Ga2TeSe in P63mc, hexagonal, two-dimensional crystal, 2 layers by PBE+D3(BJ) (remark: doubtful) -> CBM depth below vacuum 3.86 eV
NaAgSc2Se4 in P4/mmm, tetragonal by GGA-PBEsol -> N(E) within ~0.4 eV of EF 0.238 states/eV per atom